Computed values

Task: estimate the hybrid DFT (HSE06) result for fluorine on the tellurium site in CdTe (cadmium telluride) (in its lowest form at each charge) (remark: a charge isn't stable at this strain; not checked against measurements).
Answer: thermodynamic transition level ε(+1/-1) relative to the valence band maximum at a hydrostatic volumetric strain of +1.5% 1.545 eV and charge transition level ε(+1/-1) relative to the VBM at +2% biaxial strain in the (001) plane, most favorable defect orientation 1.434 eV